Q: What does r2SCAN meta-GGA give for monoclinic Zn₁₂As₇Te₂ (space group C2/m)?
A: The shear elastic modulus is 27 GPa and the Young's modulus E is 71 GPa.

Q: What does r2SCAN+rVV10 give for orthorhombic MgK₂SiS₄ (space group Fddd)?
A: The bulk elastic modulus is 21 GPa.

Task: estimate the r2SCAN+rVV10 result for the (11-21) surface of Be4TeSe3 (space group P3m1) (remark: may be polar).
Answer: surface energy γ 0.6 J m-2

Task: estimate the r2SCAN meta-GGA result for rhombohedral ScInB₂O₆ (space group R3̄).
Answer: calculated density 4.49 g/cm3, decomposition energy (negative if stable) -3 meV/atom and atomization energy per atom 6.37 eV per atom

Q: What does vdW-DF-cx give for HgP2 (space group P63/mmc)?
A: The ΔH_f is 0.0 eV per atom.

Task: estimate the r2SCAN meta-GGA result for Co7Pt (space group Fm-3m).
Answer: volume 12 Å³ per atom

Q: What does r2SCAN+rVV10 give for rhombohedral Sr₂NF (strontium nitride fluoride) (space group R3̄m)?
A: The bulk elastic modulus is 64 GPa.

Task: estimate the HSE06 hybrid DFT result for orthorhombic VKN₂ (space group Cmce).
Answer: theoretical band gap 2.1 eV

Q: What does r2SCAN meta-GGA give for LuOsAl (space group Pnma)?
A: The magnetic moment is 0.0 Bohr magnetons per atom.

Task: estimate the r2SCAN+rVV10 result for Rb2ScCuP2 (space group P-4m2).
Answer: shear elastic modulus 20 GPa and Young's modulus E 49 GPa

Q: What does HSE06 hybrid DFT give for hexagonal InNiLa₃S₇ (space group P6₃)?
A: The theoretical smallest direct gap is 3.03 eV.

Task: estimate the r2SCAN meta-GGA result for the (20-1) surface of Bi2O2(SO4) (space group C2/c).
Answer: surface energy γ 0.5 J m-2

Task: estimate the r2SCAN meta-GGA result for half-Heusler SnPdHf.
Answer: ΔH_f -0.8 eV per atom

Task: estimate the r2SCAN meta-GGA result for tetragonal Ir₅MnY₂B₂ (space group P4/mbm).
Answer: largest site-resolved magnetic moment 3.92 Bohr magnetons, μ_0M 0.00 T, magnitude of the spin polarization at the Fermi level 0.00 % and energy by which FM order is favored over the best competing order -11 meV per magnetic atom

Task: estimate the r2SCAN meta-GGA result for the (101̄0) face of hexagonal PtMg₃ (space group P6₃/mmc).
Answer: electron work function 3.4 eV

Task: estimate the r2SCAN+rVV10 result for orthorhombic InAgSeS (space group I2₁2₁2₁).
Answer: ΔH_f -0.5 eV per atom